DFT results

formula, case, functional, remark, "log10 k (Eyring, per bond, k in s⁻¹, 80 °C, 1 M etchant)"
Ge–Ge oxidation in GeF3–GeH3 (Ge cluster model) by HO2⁻(aq), "stepwise oxidation mechanism, 3 additional explicit waters, etchant concentration 1 mol/L", ωB97M-V/C-PCM//B3LYP-D4, "this method missed its lab check; the change with temperature is unreliable; probably too high, as this functional overestimates saddles with a long O-O bond; ωB97M-V's barriers for Ge and SiGe are far above those from measured etch rates", 0.0